Simulation summary

Crystal & Space group & System & Functional & Remark & Result & experimental value \\
\hline
FePd & Pm-3m & - & PBEsol & not the ground state & total magnetic moment per atom 1.7 Bohr magnetons per atom & FePd (disordered fcc, Fm-3m): saturation moment per atom = 1.5 μB (298 K, atomically disordered) \\
Mg$_{5}$CdO$_{6}$ & Cm & - & LDA & - & effective mass of electrons 0.32 m_e & - \\
ordered Si$_{0.5}$Sn$_{0.5}$ & P$\bar{6}$m2 & - & PBEsol0 & - & calculated lowest direct bandgap 1.309 eV & - \\
TaWMo$_{2}$N$_{4}$ & P3m1 & - & PBE & - & density of electronic states g(E) within roughly 0.4 eV on either side of the Fermi level 0.411 states/eV per atom & - \\
NiAl & P2$_{1}$3 & - & r²SCAN+SOC & - & density of electronic states g(E) within roughly 0.2 eV on either side of the Fermi level 0.270 states/eV per atom & - \\
FeCo2NiB4 & Pm & - & PET-OMat-S (machine-learned potential) & - & bulk modulus B$_{0}$ 282 GPa & - \\
LaYAl$_{2}$O$_{6}$ & R32 & -0.75% isotropic strain within the (10$\bar{1}$0) plane & r2SCAN & doubtful: the cells may differ in a second way, such as a distortion that only some of them made, so their differences needn't come from the stated change & total energy per atom referenced to zero strain 0.349 meV atom⁻¹; direction-averaged in-plane stress σ$_{ip}$ (positive for tension) -4.290 GPa & - \\
MnSi$_{12}$C$_{2}$ & Imma & - & PBE & - & formation energy per atom 0.3 eV atom⁻¹ & - \\